Within scalar-relativistic CCSD(T), an isolated system of one neutral palladium atom and one neutral lead atom (lowest electronic state found, head-on collision, by centre-of-mass energy) (remark: not checked against measurements; lacks spin-orbit coupling, which matters here) is found to have a closest-approach distance at 1 eV of 1.971 Å, a closest-approach distance at 3 eV of 1.894 Å, a closest-approach distance at 10 eV of 1.738 Å, a closest-approach distance at 30 eV of 1.536 Å and a closest-approach distance at 100 eV of 1.270 Å.

an isolated pair of neutral Be and Fe atoms (lowest electronic state found, head-on collision, by centre-of-mass energy) was studied in scalar-relativistic MP2 (remark: not checked against measurements; less sure, as one determinant describes the pair poorly), where its closest-approach distance at 3 eV equals 1.338 Å.

an isolated pair of neutral Ga and Rh atoms (lowest electronic state found, head-on collision, by centre-of-mass energy) was studied in scalar-relativistic r²SCAN (remark: not checked against measurements), where its closest-approach distance at 1 eV equals 1.731 Å, its closest-approach distance at 3 eV equals 1.661 Å, its closest-approach distance at 10 eV equals 1.517 Å, its closest-approach distance at 30 eV equals 1.328 Å, its closest-approach distance at 100 eV equals 1.083 Å and its closest-approach distance at 300 eV equals 0.847 Å.

Within scalar-relativistic Hartree-Fock, an isolated system of one neutral technetium atom and one neutral mercury atom (lowest electronic state found, head-on collision, by centre-of-mass energy) (remark: not checked against measurements) is found to have a closest-approach distance at 3 eV of 2.240 Å, a closest-approach distance at 10 eV of 1.886 Å, a closest-approach distance at 30 eV of 1.580 Å, a closest-approach distance at 100 eV of 1.240 Å, a closest-approach distance at 300 eV of 0.983 Å and a closest-approach distance at 1000 eV of 0.742 Å.

an isolated pair of neutral H and I atoms (lowest electronic state found, head-on collision, by centre-of-mass energy) was studied in scalar-relativistic LDA (remark: not checked against measurements), where its closest-approach distance at 1000 eV equals 0.2082 Å and its closest-approach distance at 3000 eV equals 0.1112 Å.

Within scalar-relativistic CCSD(T), an isolated system of one neutral cadmium atom and one neutral indium atom (lowest electronic state found, head-on collision, by centre-of-mass energy) (remark: not checked against measurements) is found to have a closest-approach distance at 1 eV of 2.297 Å, a closest-approach distance at 3 eV of 2.071 Å, a closest-approach distance at 10 eV of 1.787 Å, a closest-approach distance at 30 eV of 1.521 Å, a closest-approach distance at 100 eV of 1.238 Å and a closest-approach distance at 300 eV of 0.977 Å.

an isolated pair of neutral Re and Hg atoms (lowest electronic state found, head-on collision, by centre-of-mass energy) was studied in scalar-relativistic MP2 (remark: not checked against measurements; lacks spin-orbit coupling, which matters here), where its closest-approach distance at 1 eV equals 2.413 Å, its closest-approach distance at 3 eV equals 2.163 Å and its closest-approach distance at 100 eV equals 1.275 Å.

an isolated system of one neutral bromine atom and one neutral iodine atom (lowest electronic state found, head-on collision, by centre-of-mass energy) was studied in scalar-relativistic ωB97M-V (remark: not checked against measurements), where its closest-approach distance at 1 eV equals 2.002 Å, its closest-approach distance at 3 eV equals 1.911 Å, its closest-approach distance at 10 eV equals 1.735 Å, its closest-approach distance at 30 eV equals 1.508 Å, its closest-approach distance at 100 eV equals 1.210 Å and its closest-approach distance at 300 eV equals 0.937 Å.

Within scalar-relativistic ωB97M-V, an isolated system of one neutral magnesium atom and one neutral rhodium atom (lowest electronic state found, head-on collision, by centre-of-mass energy) (remark: not checked against measurements) is found to have a closest-approach distance at 1 eV of 1.809 Å, a closest-approach distance at 3 eV of 1.691 Å, a closest-approach distance at 10 eV of 1.481 Å, a closest-approach distance at 30 eV of 1.240 Å, a closest-approach distance at 100 eV of 0.977 Å and a closest-approach distance at 300 eV of 0.735 Å.

Within scalar-relativistic MP2, an isolated system of one neutral aluminum atom and one neutral iodine atom (lowest electronic state found, head-on collision, by centre-of-mass energy) (remark: not checked against measurements; less sure, as one determinant describes the pair poorly) is found to have a closest-approach distance at 1000 eV of 0.549 Å.

an isolated system of one neutral antimony atom and one neutral platinum atom (lowest electronic state found, head-on collision, by centre-of-mass energy) was studied in scalar-relativistic CCSD(T) (remark: not checked against measurements), where its closest-approach distance at 300 eV equals 1.017 Å.

an isolated pair of neutral Sc and Nb atoms (lowest electronic state found, head-on collision, by centre-of-mass energy) was studied in scalar-relativistic MP2 (remark: not checked against measurements), where its closest-approach distance at 30 eV equals 1.276 Å, its closest-approach distance at 100 eV equals 1.031 Å, its closest-approach distance at 300 eV equals 0.805 Å and its closest-approach distance at 1000 eV equals 0.572 Å.